Simulation summary

B3LYP gives Al$_{2}$AsBP$_{2}$ (P3m1) a calculated minimum direct band gap of 2.624 eV.
WC predicts that K$_{3}$ORb$_{3}$Se$_{2}$ (Fmm2) has a calculated minimum direct band gap of 1.372 eV.
HSE06 predicts that ordered Ba$_{2}$BO$_{3}$Br$_{0.5}$Cl$_{0.5}$ (P3m1) has a calculated minimum direct band gap of 4.858 eV.
HSE06 gives 8H-zinc sulfide (at a pressure of 6 GPa) a calculated minimum direct band gap of 3.711 eV. Experimentally, ZnS (8H, P63mc) at ambient pressure has a band gap of 3.83 eV.
HSE06 predicts that GaLiSSe (I2$_{1}$2$_{1}$2$_{1}$) has a calculated minimum direct band gap of 3.658 eV.
GGA-PBEsol predicts that N$_{2}$SeZr$_{2}$ (P6$_{3}$/mmc) ((0001) biaxial strain, ε = -0.5%) has a calculated minimum direct band gap of 1.501 eV.
HSE06 predicts that ordered Cd$_{0.375}$Mg$_{0.625}$S$_{0.75}$Se$_{0.25}$ (P3m1) has a calculated minimum direct band gap of 2.240 eV and a reciprocal of the direction-averaged inverse hole effective mass of 0.491 m₀.
DD-RSH-CAM gives BaIn2PbCl6 (R3) (on the lattice of SrIn2PbCl6) a calculated minimum direct band gap of 4.710 eV.
HSE06 predicts that BaCaOS (P6$_{3}$mc) has a calculated minimum direct band gap of 4.575 eV.
HSE06 gives Ba$_{2}$BrClH$_{2}$O$_{2}$ (P3m1) a calculated minimum direct band gap of 5.848 eV.
HISS predicts that Rb$_{2}$S$_{4}$ScY (P$\bar{3}$m1) has a calculated minimum direct band gap of 4.237 eV.
HSE06 gives Al$_{2}$As$_{6}$Ga$_{5}$Sb (R3m) a calculated minimum direct band gap of 0.562 eV.
B3LYP gives LiNaO$_{4}$Te (I$\bar{4}$) (+0.8% strain applied along the [110] axis) a calculated minimum direct band gap of 5.092 eV, a strain energy of 0.079 meV/atom and a σ (uniaxial, tension positive) of 0.190 GPa.
HSE06 predicts that AlIn$_{2}$N$_{3}$ (P$\bar{3}$m1) ((0001) biaxial strain, ε = -0.8%) has a calculated minimum direct band gap of 2.349 eV.
rVV10 predicts that ordered In$_{0.75}$Ga$_{0.25}$Te$_{0.5}$Se$_{0.5}$ (R3m) (under +0.75% shear between [1$\bar{1}$00] and [11$\bar{2}$0]) (remark: doubtful: the gap is so narrow that the bands may be crossed or inverted) has a calculated minimum direct band gap of 0.166 eV.
HSE06 predicts that cadmium germanium phosphide (P$\bar{4}$m2) has a calculated minimum direct band gap of 0.499 eV. In experiments on CdGeP2 (chalcopyrite, I-42d), the band gap is 1.72 eV (300 K, direct, undoped).
HSE06 predicts that Au3NbTe4 (P-43m) has a calculated minimum direct band gap of 1.781 eV.
vdW-DF3-opt1 gives ordered Cd$_{0.6}$Zn$_{0.4}$Se$_{0.6}$S$_{0.2}$Te$_{0.2}$ (Cm) (+2% strain along the [010] axis, no transverse cell relaxation) a calculated minimum direct band gap of 0.273 eV.
SCAN+rVV10 predicts that CaGe$_{4}$O$_{9}$ (C2) has a calculated minimum direct band gap of 3.800 eV.
HSE06 predicts that PdS$_{2}$SeSn (C2/m) has a calculated minimum direct band gap of 2.255 eV.
HSE06 predicts that Ag$_{3}$As$_{11}$ (Cm) (+2% (001) biaxial strain, out-of-plane dimension fixed) has a calculated minimum direct band gap of 1.294 eV and a strain energy of 5.341 meV/atom.
DD-PBE0+SOC gives ordered BeCd$_{0.5}$Zn$_{1.5}$Te$_{3}$ (P3m1) (under +4.5% shear between [1$\bar{1}$00] and [11$\bar{2}$0]) a calculated minimum direct band gap of 1.767 eV.
HSE06 predicts that Al$_{2}$MgO$_{6}$Ti (R3) (-2.4% strain applied along the [0001] axis) has a calculated minimum direct band gap of 5.258 eV, a strain energy of 5.554 meV/atom and a σ (uniaxial, tension positive) of -7.989 GPa.
r2SCAN+D4 predicts that CdLiNaO$_{2}$ (C2/m) has a calculated minimum direct band gap of 1.513 eV.
HSE06 predicts that Br$_{6}$Pb$_{2}$Sn (R$\bar{3}$m) has a calculated minimum direct band gap of 3.088 eV.
CAM-B3LYP predicts that Ag$_{2}$BeSe$_{4}$Ti (I$\bar{4}$) (at a pressure of 2 GPa) has a calculated minimum direct band gap of 5.123 eV.
HSE06 predicts that copper gallium sulfide (I$\bar{4}$2d) (fixed CuInS$_{2}$ cell) has a calculated minimum direct band gap of 1.556 eV. As measured, unstrained CuGaS2 (I-42d) has a band gap of 2.43 eV.
PBEsol+D3 predicts that Al$_{2}$NP (Pmn2$_{1}$) (at a pressure of 3 GPa) (remark: doubtful: the gap is so narrow that the bands may be crossed or inverted) has a calculated minimum direct band gap of 0.199 eV.
HSE06 predicts that Ge7Si (Cm) (+2.25% shear strain between [100] and [010]) has a calculated minimum direct band gap of 0.813 eV, a strain energy of 1.714 meV/atom and a shearing stress of 1.080 GPa.
HSE06 gives Cl$_{6}$LiRbSn (P312) (at a pressure of 4 GPa) a calculated minimum direct band gap of 4.416 eV.
HSE06+D3(BJ) predicts that Ga$_{2}$InSe$_{2}$Te (P3m1) has a calculated minimum direct band gap of 0.907 eV and a reciprocal of the direction-averaged inverse hole effective mass of 0.212 m₀.
revM11 predicts that In3Al3Sb2As4 (P3m1) (at 4 GPa) has a calculated minimum direct band gap of 5.331 eV.